Task: estimate the HSE06+D3 result for GeNH6F [R3m, #160].
Answer: computed lowest direct band-gap energy E_dir 6.484 eV

Q: What does TM give for ZnHg2SSe2 [Cmc2_1, #36] (remark: doubtful: the gap is so narrow that the bands may be crossed or inverted)?
A: The computed lowest direct band-gap energy E_dir is 0.080 eV.

Task: estimate the LDA (VWN) result for SnBi4S7 (tin bismuth sulfide) [P-3m1, #164] (uniaxial strain ∥ [11-20]: -2.4%).
Answer: computed lowest direct band-gap energy E_dir 0.589 eV

Q: What does HSEsol give for SiC [I2_12_12_1, #24] (pressure: 15 GPa) (remark: doubtful: the k-points may have missed a band edge, or a crossing of bands)?
A: The computed lowest direct band-gap energy E_dir is 0.156 eV.
As measured, SiC (3C, F-43m) at ambient pressure has a smallest direct gap of 6.0 eV (298 K).